With r2SCAN+rVV10, we obtain for Cs2Pd3Te4 in Fmmm (at a temperature of 300 K) a lattice contribution to the thermal conductivity of 0.97 W/mK, a κL (isotopically pure) of 0.98 W/mK, a κL at 100 nm grain size of 0.80 W/mK, a lattice contribution to the thermal diffusivity of 0.79 mm²/s, an isochoric heat capacity per unit volume of 1.23 MJ/(m³ K) and an anharmonic linewidth/frequency (heat-capacity-weighted, %) of 2.0. Calculations on MgFeGaO4 in Imma (at a temperature of 600 K) with r2SCAN+U yield a lattice contribution to the thermal conductivity of 9.3 W/mK, a κL (isotopically pure) of 9.4 W/mK, a κL at 100 nm grain size of 5.7 W/mK, a lattice contribution to the thermal diffusivity of 2.6 mm²/s, an isochoric heat capacity per unit volume of 3.61 MJ/(m³ K) and an anharmonic linewidth/frequency (heat-capacity-weighted, %) of 3.7. With r2SCAN meta-GGA, we obtain for Nb5Si3 (pentaniobium trisilicide) in I4/mcm (at a temperature of 600 K) (remark: metallic, and in good metals electrons carry most of the heat; by r2SCAN, their part is 29 W/(m K) at 300 K; the lattice part leaves out scattering by electrons, so may be too high) a lattice thermal conductivity along the a axis of 14 W/mK, a lattice thermal conductivity κl in the b direction of 14 W/mK and a lattice thermal conductivity along the c axis of 13 W/mK. With r2SCAN+rVV10, we obtain for SrMnGe in P4/nmm (at a temperature of 600 K) a lattice contribution to the thermal conductivity of 3.1 W/mK, a κL (isotopically pure) of 3.1 W/mK, a κL at 100 nm grain size of 2.5 W/mK, a lattice contribution to the thermal diffusivity of 1.8 mm²/s, an isochoric heat capacity per unit volume of 1.73 MJ/(m³ K) and an anharmonic linewidth/frequency (heat-capacity-weighted, %) of 1.8. Calculations on Sr2Bi2O2Se3 in C2/m (at a temperature of 300 K) with r2SCAN meta-GGA yield a lattice thermal conductivity along the a axis of 0.92 W/mK, a lattice thermal conductivity κl in the b direction of 2.4 W/mK and a lattice thermal conductivity along the c axis of 0.87 W/mK. Calculations on CaNiPd3O8 in R-3m (at 600 K) with r2SCAN+U yield a lattice contribution to the thermal conductivity of 8.8 W/mK, a κL (isotopically pure) of 8.9 W/mK, a κL at 100 nm grain size of 6.1 W/mK, a lattice contribution to the thermal diffusivity of 3.1 mm²/s, an isochoric heat capacity per unit volume of 2.84 MJ/(m³ K) and an anharmonic linewidth/frequency (heat-capacity-weighted, %) of 2.1. With r2SCAN meta-GGA, we obtain for Nd3GaO6 in Cmc2_1 (at a temperature of 300 K) a lattice thermal conductivity along the a axis of 4.4 W/mK, a lattice thermal conductivity κl in the b direction of 3.8 W/mK and a lattice thermal conductivity along the c axis of 5.8 W/mK. Calculations on monoclinic lanthanum orthovanadate (at a temperature of 600 K) with r2SCAN meta-GGA yield a lattice thermal conductivity along the a axis of 1.6 W/mK, a lattice thermal conductivity κl in the b direction of 1.4 W/mK and a lattice thermal conductivity along the c axis of 1.5 W/mK.